Calculated properties

r2SCAN predicts that SnTa3S8 (P63mc) has a volume of 22.5 Å³ per atom.
r²SCAN+rVV10 predicts that ThCaP2 (R-3m) has a volume of 25.5 Å³ per atom.
r2SCAN gives Ag2Pd4Ba (I4/mmm) a volume of 19.0 Å³ per atom.
r²SCAN+rVV10 predicts that PuPbRb2S4 (P2/m) has a volume of 28.7 Å³ per atom.
r2SCAN gives HfPuK2O6 (Fm-3m) a volume of 14.3 Å³ per atom.
r2SCAN gives Cs2EuV4O12 (P4/mmm) a volume of 18.0 Å³ per atom.
r2SCAN predicts that Rh3TaLa2Ge4 (P-4m2) has a volume of 19.2 Å³ per atom.
r2SCAN predicts that IrCsHF6 (P1) has a volume of 16.6 Å³ per atom.
r2SCAN gives Hg2Rh2Ba3 (C2/m) a volume of 32.0 Å³ per atom.
r2SCAN gives WNb7 (I4/mmm) a volume of 17.7 Å³ per atom.
r2SCAN predicts that Pt2Ru3Ta2 (C2/m) has a volume of 15.1 Å³ per atom.
r2SCAN gives SrRh6Si4 (P-6m2) a volume of 14.7 Å³ per atom.
r2SCAN gives TiAg2SrF8 (P2/m) a volume of 14.9 Å³ per atom.
r²SCAN+U gives In3CrF6 (Fm-3m) a volume of 17.6 Å³ per atom.
r2SCAN predicts that GaAg2SrSi (I4mm) has a volume of 20.9 Å³ per atom.
r²SCAN+rVV10 predicts that Ca6Sb3P (P21/c) has a volume of 32.7 Å³ per atom.